Calculated properties

monoclinic ZrO2, Nb_Zr-v_O associate, charge 0, spin 1/2, on the O site with 4 Zr at a mean 2.21 Å, about C1 symmetry, nucleus: Zr with 6 O at 2.03 to 2.31 Å, 3.35 Å from the atom with the most spin / r2SCAN on HSE06 geometries (remark: hardly checked against measurements for such a metal; the isotropic part is numerically unsure by about 3 MHz; the isotropic part lacks core polarization; in a test radical the isotropic part was over 25% off the all-electron value) / ⁹¹Zr isotropic hyperfine coupling constant 8.89 MHz
gas-phase reaction SiCl4 + HBr → SiBrCl3 + HCl / PBE0-D3(BJ)//ωB97X-D3(BJ) (remark: the same calculation in ωB97M-V missed its lab check on activation energies) / activation enthalpy at 298 K relative to the separated reactants on the singlet surface 151.9 kJ/mol
CH3OH adsorbed on Cl-precovered Ru(0001) with 5.9 Cl atoms per nm², surface cell area 1.02 nm² / rev-vdW-DF2 / closest O(ads)–Ru(surf) contact 2.21 Å / longest C–H bond in the adsorbed species 1.10 Å / length of the C–O bond in the adsorbed state 1.45 Å / length of the O–H bond in the adsorbed state 0.98 Å
interstitial H in a non-crystalline In-Ga-Mg mixed oxide (In:Ga:Mg = 1:1:1 by moles of metal), mean value over the sites / DD-PBE0 (remark: a learned potential made the glass; not checked against measurements; only 9 of 18 sites gave a value; a larger cell would probably lower r2SCAN's barrier at some sites) / lowest activation energy for one-step transfer of H from metal to oxygen forming OH, charge -1 1.21 eV
splitting of chemisorbed MoOI4 into adsorbed MoOI3 and an iodine adatom on Si-terminated Mo5Si3(110) / rev-vdW-DF2 (remark: this method puts whole depositions too far uphill) / energy of reaction with all species adsorbed separately -1.30 eV
a rearranged form of fluorinated monoclinic HfO2(-111), with F, after adsorbing 6.1 HF per nm², 1.31 nm² cell / r2SCAN+rVV10 (remark: a rebuilt layer, which a real surface needn't reach) / highest occupied state of the slab's upper half relative to the vacuum level -8.58 eV / LUMO level of the upper half of the slab relative to vacuum -3.29 eV
amorphous indium-gallium oxide (2:1 In:Ga), In atom (bonded to 5 O; 3.21 Å from the defect) at interstitial H (charge -1; as H on metal; nearest metals In at 1.9 Å, In at 1.9 Å, Ga at 2.3 Å, In at 3.2 Å and Ga at 3.3 Å) / HSE06 on r2SCAN geometries (remark: such values missed their lab check, which had only other elements; a learned potential made the glass; usually not the lowest form at this charge) / nuclear quadrupole interaction constant C_Q(¹¹⁵In) 207 MHz
rs-ZnO with 8.33 cation% Na and 8.33 cation% Al, fully relaxed, single Zn40Na4Al4O48 SQS / PBEsol (remark: the same calculation in r2SCAN+rVV10 missed its lab check) / energy referenced to the wurtzite polymorph 120.0 meV per formula unit